Calculated properties

At the HSE06+D3(BJ) level, C22H15Cl2O6P (P1) (remark: doubtful) shows a directional harmonic mean hole mass ⟨1/m$_h$*⟩⁻¹ of 4.093 mₑ. According to r2SCAN meta-GGA, SiO$_2$ (silicon(IV) oxide) (P6$_2$22) (remark: doubtful) has a directional harmonic mean hole mass ⟨1/m$_h$*⟩⁻¹ of 2.772 mₑ. At the rev-vdW-DF2 level, HfCl$_4$ (hafnium(IV) chloride) (P2/c) (+2% biaxial strain in the (001) plane) (remark: doubtful) shows a directional harmonic mean hole mass ⟨1/m$_h$*⟩⁻¹ of 1.737 mₑ. According to LAK, YGaIn$_4$N$_6$ (P3) has a directional harmonic mean hole mass ⟨1/m$_h$*⟩⁻¹ of 0.495 mₑ. At the rev-vdW-DF2 level, Ge$_4$SnS$_4$Te (R3m) (remark: doubtful: the gap is so narrow that the bands may be inverted) shows a directional harmonic mean hole mass ⟨1/m$_h$*⟩⁻¹ of 0.399 mₑ. At the BLYP level, high-pressure orthorhombic iron tetraphosphide (remark: doubtful) shows a directional harmonic mean hole mass ⟨1/m$_h$*⟩⁻¹ of 0.783 mₑ. At the rSCAN level, Hf$_3$Sr$_4$O$_{10}$ (I4/mmm) (at 10 GPa) shows a directional harmonic mean hole mass ⟨1/m$_h$*⟩⁻¹ of 1.331 mₑ. At the r2SCAN meta-GGA level, GaNa$_2$H$_5$ (P4/mmm) shows a directional harmonic mean hole mass ⟨1/m$_h$*⟩⁻¹ of 0.754 mₑ. At the AK13 level, CuK$_4$RbAs$_2$ (R$\bar{3}$m) (remark: doubtful) shows a directional harmonic mean hole mass ⟨1/m$_h$*⟩⁻¹ of 2.574 mₑ. According to rVV10, C5H16N2O10P2 (P-1) (at 0.5 GPa) (remark: doubtful) has a directional harmonic mean hole mass ⟨1/m$_h$*⟩⁻¹ of 7.858 mₑ. At the HSE06+D3(BJ) level, C$_2$H$_6$Cd (P2$_1$/c) (remark: doubtful) shows a directional harmonic mean hole mass ⟨1/m$_h$*⟩⁻¹ of 1.790 mₑ. At the DFT (PBEsol) level, CsKNaP (P-3m1) (remark: doubtful) shows a directional harmonic mean hole mass ⟨1/m$_h$*⟩⁻¹ of 1.170 mₑ. At the WC level, InCrF$_6$ (R$\bar{3}$) (remark: doubtful) shows a directional harmonic mean hole mass ⟨1/m$_h$*⟩⁻¹ of 6.738 mₑ. At the DFT (PBEsol) level, HfZrSnO6 (P3m1) shows a directional harmonic mean hole mass ⟨1/m$_h$*⟩⁻¹ of 0.972 mₑ. At the r²SCAN+rVV10 level, C$_7$H$_8$N$_4$O (P2$_1$) shows a directional harmonic mean hole mass ⟨1/m$_h$*⟩⁻¹ of 2.677 mₑ. At the DFT (PBEsol) level, Au2HgSiSeTe3 (P1) (on the lattice of Ag2HgSiSeTe3) (remark: doubtful: the gap is so narrow that the bands may be inverted) shows a directional harmonic mean hole mass ⟨1/m$_h$*⟩⁻¹ of 0.429 mₑ. At the DFT (PBEsol) level, CaRhO6Br (P312) shows a directional harmonic mean hole mass ⟨1/m$_h$*⟩⁻¹ of 1.224 mₑ, a modulus of rigidity (Hill average) of 54.99 GPa, a VRH-averaged elastic modulus E of 140.7 GPa, an elastic stiffness coefficient c$_{11}$ of 243.3 GPa and an elastic stiffness coefficient c$_{12}$ of 103.9 GPa. According to r2SCAN meta-GGA, InK$_2$CsBr$_4$ (I4/mmm) (at 1 GPa) has a directional harmonic mean hole mass ⟨1/m$_h$*⟩⁻¹ of 0.449 mₑ. According to mBJ, brannerite-type zinc metavanadate (+2% uniaxial strain along [001]) has a directional harmonic mean hole mass ⟨1/m$_h$*⟩⁻¹ of 1.637 mₑ. At the WC level, AlScY$_2$O$_6$ (C2/m) shows a directional harmonic mean hole mass ⟨1/m$_h$*⟩⁻¹ of 1.034 mₑ. According to r2SCAN meta-GGA, AuCsTe (Cmcm) has a directional harmonic mean hole mass ⟨1/m$_h$*⟩⁻¹ of 0.683 mₑ. According to r2SCAN meta-GGA, In$_2$O$_3$ (diindium trioxide) (Cmcm) has a directional harmonic mean hole mass ⟨1/m$_h$*⟩⁻¹ of 2.592 mₑ. According to WC, Li$_3$VO$_4$ (trilithium vanadate) (I$\bar{4}$2m) (remark: doubtful) has a directional harmonic mean hole mass ⟨1/m$_h$*⟩⁻¹ of 3.838 mₑ. According to SCAN+rVV10, CdMgS$_2$ (P3m1) (on the lattice of MgZnS2) has a directional harmonic mean hole mass ⟨1/m$_h$*⟩⁻¹ of 0.577 mₑ.